Calculated properties

Crystal & Symmetry & System & Method & Remark & Result \\
\hline
WIn₃Al₃O₁₂ & R3, no. 146 & - & DFT-PBE & - & hole effective mass m_h* harmonically averaged over directions 5.834 m_0; enthalpy of mixing ΔH_mix from the R3̄ end members In₆WO₁₂ and Al₆WO₁₂ 46.96 meV/atom \\
SnZrSi₂O₈ & P1, no. 1 & - & DFT-PBEsol & doubtful & hole effective mass m_h* harmonically averaged over directions 2.956 m_0 \\
ZrGeSi4N8 & Pm & - & GFN1-xTB (tight binding) & doubtful & hole effective mass m_h* harmonically averaged over directions 1.728 m_0 \\
trigonal K₁.₅Na₀.₅SeO₄ & - & - & DFT-PBEsol & doubtful & hole effective mass m_h* harmonically averaged over directions 5.682 m_0 \\
ZnSiO3 & C2/m & - & DFT-PBEsol & doubtful & hole effective mass m_h* harmonically averaged over directions 1.171 m_0 \\
ordered In₀.₅Ga₀.₅Se & Cm, no. 8 & 2D sheet, 2 monolayers & vdW-DF2 & - & hole effective mass m_h* harmonically averaged over directions 2.114 m_0 \\
AuBiO₃ & Ama2, no. 40 & - & DFT-PBEsol & - & hole effective mass m_h* harmonically averaged over directions 0.908 m_0 \\
Mg2Zn3CdO6 & Cm & - & DFT-PBEsol & - & hole effective mass m_h* harmonically averaged over directions 0.669 m_0; enthalpy of mixing ΔH_mix from the Cm end members MgZn₂O₃ and MgCd₂O₃ 15.42 meV/atom \\
ordered Cs₀.₂₅Rb₀.₂₅K₀.₅NbO₃ & I4/mmm, no. 139 & - & DFT-r2SCAN & doubtful & hole effective mass m_h* harmonically averaged over directions 1.488 m_0 \\
BP & P6₃/mmc, no. 194 & 2D sheet, 4 monolayers & rVV10 & doubtful: the gap is so narrow that the bands may be inverted & hole effective mass m_h* harmonically averaged over directions 0.169 m_0 \\
ordered InSe₀.₇₅S₀.₂₅ & Pm, no. 6 & 2D sheet, 2 monolayers & r²SCAN+D3(BJ) & - & hole effective mass m_h* harmonically averaged over directions 3.336 m_0 \\
In3Al2P5 & R3m & - & DFT-PBEsol & - & hole effective mass m_h* harmonically averaged over directions 0.236 m_0; G_Hill 36.58 GPa; E_VRH 94.17 GPa; C11 129.2 GPa; C12 49.15 GPa \\
ordered Mg₀.₇₅Zn₀.₂₅SiN₂ & P1, no. 1 & - & DFT-PBEsol & - & hole effective mass m_h* harmonically averaged over directions 1.211 m_0; enthalpy of mixing ΔH_mix from the Pna21 end members MgSiN₂ and ZnSiN₂ -1.020 meV/atom \\
Cd3Se2S & Cc & - & DFT-PBEsol & - & hole effective mass m_h* harmonically averaged over directions 0.178 m_0; highest zone-center phonon frequency of the computed cell 273.6 cm⁻¹; enthalpy of mixing ΔH_mix from the F4̄3m end members CdSe and CdS 2.726 meV/atom \\
PbSiCS & R3m, no. 160 & - & PBEsol+D3 & doubtful & hole effective mass m_h* harmonically averaged over directions 0.733 m_0 \\
InSc₅N₆ & C2/m, no. 12 & - & DFT-PBEsol & - & hole effective mass m_h* harmonically averaged over directions 0.485 m_0 \\
Al₃YP₄ & Cm, no. 8 & - & vdW-DF-C09 & - & hole effective mass m_h* harmonically averaged over directions 1.103 m_0 \\
Bi2Sb4Te9 & C2/m & sheet, 2 layers & PBE+D3(BJ) & - & hole effective mass m_h* harmonically averaged over directions 0.288 m_0 \\
SnZrGeSi₃N₈ & R3m, no. 160 & - & DFT-PBEsol & - & hole effective mass m_h* harmonically averaged over directions 0.530 m_0; G_Hill 126.0 GPa; E_VRH 317.6 GPa; C11 422.9 GPa; C12 137.2 GPa; C13 119.2 GPa \\
ordered WS₁.₅Se₀.₅ & Cm, no. 8 & - & PBE+D3(BJ) & - & hole effective mass m_h* harmonically averaged over directions 0.680 m_0 \\
Ag₂Cu₂SO & Cmm2, no. 35 & - & BLYP & - & hole effective mass m_h* harmonically averaged over directions 0.542 m_0; highest zone-center phonon frequency of the computed cell 554.9 cm⁻¹ \\
AlSe & C2/m, no. 12 & 2D sheet, 3 monolayers & r²SCAN+D3(BJ) & - & hole effective mass m_h* harmonically averaged over directions 0.895 m_0 \\
ordered LiTa₀.₅Nb₀.₅O₃ & R3̄, no. 148 & - & DFT-PBEsol & - & hole effective mass m_h* harmonically averaged over directions 1.686 m_0; G_Hill 99.37 GPa; E_VRH 243.6 GPa; C11 269.9 GPa; C12 51.66 GPa \\
ordered Sn₀.₂₅Si₀.₇₅S₀.₂₅Se₁.₇₅ & P1, no. 1 & - & DFT-PBE & doubtful & hole effective mass m_h* harmonically averaged over directions 1.273 m_0 \\